r²SCAN predicts that Sc6NiGe2 (P-62m) has a ρ × λ (worst axis) of 57.1 ×10⁻¹⁶ Ω m² and a spin polarization of the current of 5 %.